rev-vdW-DF2 run on solid Gd(C9H15O2)3(phen) (C9H15O2 has SMILES CC(C)C(=O)C=C([O-])C(C)C), molecular crystal, P21/c symmetry, primitive-cell Z = 4, hypothetical structure with the Dy analogue as template finished: mean Gd-O bond length = 2.339 Å, mean Gd-N bond length = 2.581 Å, shortest intermolecular C-H contact = 2.63 Å, shortest intermolecular H-H contact = 2.11 Å, shortest intermolecular O-H contact = 2.43 Å